First-principles data

DFT-PBE gives a neutral O monovacancy (VO) (site 4 of 6) in trigonal Cd1 O3 Zn2 (P3m1) (36-atom supercell) an average outward relaxation of the first-neighbor shell around the defect of -0.132 Å and a greatest distance moved by any host atom of 0.479 Å.
DFT-r2SCAN predicts that neutral antisite Rh on the Ti sublattice (RhTi) in L12 TiRh₃ (32-atom supercell) has an average outward relaxation of the first-neighbor shell around the defect of -0.019 Å and a greatest distance moved by any host atom of 0.019 Å.